Simulation summary

AlGa3Ge2O10 (space group Cm) was studied in DFT-PBEsol, where its theoretical bandgap energy equals 2.97 eV.
Within DFT-HSE06, a (001) film of ScSe2 (about 10 Å thick) is found to have a theoretical bandgap energy of 1.80 eV.
Ni2Al5(0 0 1) (space group C2/c) (9.9 Å film) was studied in HSE03, where its theoretical bandgap energy equals 0.00 eV.
Within r2SCAN+D3(BJ)-ATM, Zr4AgZn(1 1 0) (space group P4/mmm) (6.9 Å film) is found to have a theoretical bandgap energy of 0.00 eV.
ordered ZrTe0.25S1.75 (space group Cm) was studied in HSE06+D3(BJ), where its theoretical bandgap energy equals 0.33 eV.
gallium orthoniobate(0 1 0) (space group P2/c) (11.1 Å film) was studied in HISS+SOC, where its theoretical bandgap energy equals 5.20 eV.
The (100) surface of LaCoAl (space group Pbcm) (5.6 Å film) was studied in DFT-HSE06, where its theoretical bandgap energy equals 0.00 eV.
The (100) surface of NbW2 (space group Cmmm) (9.5 Å film) was studied in DFT-r2SCAN, where its theoretical bandgap energy equals 0.00 eV.